Simulation summary

| Compound | Space group | System | Method | Result |
|---|---|---|---|---|
| ordered Sn0.3125Ge0.4375Si0.25 | P3m1 | strained +1.5% in shear between [1-100] and [11-20] | PBEsol | mean nearest-neighbour (NN) spacing 2.494 Å; shortest Si–neighbor distance in the first coordination shell 2.405 Å; distance from silicon to the furthest atom in its first coordination sphere 2.611 Å |
| TaScN2 | P63/mmc | strained +3% in shear between [0001] and [1-100] | PBEsol | mean nearest-neighbour (NN) spacing 2.170 Å; shortest N–neighbor distance in the first coordination shell 2.162 Å; distance from nitrogen to the furthest atom in its first coordination sphere 2.233 Å |
| HfO2 (hafnia) | P3221 | - | PBEsol | mean nearest-neighbour (NN) spacing 1.936 Å; lattice constant a 6.125 Å; c-axis lattice parameter 6.722 Å; ⟨dNN⟩ (Hf site, 4-fold coordination) 1.936 Å |
| CdSnSSe | Pm | +3% biaxial strain parallel to (001), zero out-of-plane strain | rev-vdW-DF2 | mean nearest-neighbour (NN) spacing 2.694 Å; shortest S–neighbor distance in the first coordination shell 2.635 Å; distance from sulfur to the furthest atom in its first coordination sphere 3.322 Å |
| HfTa2Si6 | C222 | +2.4% biaxial strain in the (010) plane, other dimensions held | PBE | mean nearest-neighbour (NN) spacing 2.641 Å; shortest Si–neighbor distance in the first coordination shell 2.612 Å; distance from silicon to the furthest atom in its first coordination sphere 3.433 Å |
| ScYSi2O7 | C2 | strained +3.6% in shear between [010] and [100] | PBEsol | mean nearest-neighbour (NN) spacing 1.733 Å; shortest Sc–neighbor distance in the first coordination shell 2.076 Å; distance from scandium to the furthest atom in its first coordination sphere 2.151 Å |
| NbBiK2O6 | P4/mmm | keeping the K2TaNbO6 lattice | PBEsol | mean nearest-neighbour (NN) spacing 2.126 Å; ⟨dNN⟩ (Bi site, 6-fold coordination) 2.014 Å |
| MgZnO2 | P3m1 | -2.4% uniaxial strain along [11-20], other dimensions held | PBE | mean nearest-neighbour (NN) spacing 1.978 Å; shortest O–neighbor distance in the first coordination shell 1.966 Å; distance from oxygen to the furthest atom in its first coordination sphere 1.996 Å |
| PdNiAuGe | P3m1 | keeping the AuNiPdSn lattice | PBEsol | mean nearest-neighbour (NN) spacing 2.556 Å; ⟨dNN⟩ (Ge site, 3-fold coordination) 2.363 Å |
| AlGa2As3 | P-4m2 | +4.5% biaxial strain parallel to (110), zero out-of-plane strain | PBEsol | mean nearest-neighbour (NN) spacing 2.536 Å; shortest Al–neighbor distance in the first coordination shell 2.533 Å; distance from aluminum to the furthest atom in its first coordination sphere 2.533 Å |
| CuCoTa | Cmcm | strained +4.5% in shear between [001] and [010] | PBEsol | mean nearest-neighbour (NN) spacing 2.465 Å; shortest Cu–neighbor distance in the first coordination shell 2.323 Å; distance from copper to the furthest atom in its first coordination sphere 2.407 Å |
| LaSO | Cmce | +1.5% [100] uniaxial strain, lateral dimensions fixed | PBEsol | mean nearest-neighbour (NN) spacing 2.289 Å; shortest La–neighbor distance in the first coordination shell 2.377 Å; distance from lanthanum to the furthest atom in its first coordination sphere 2.408 Å |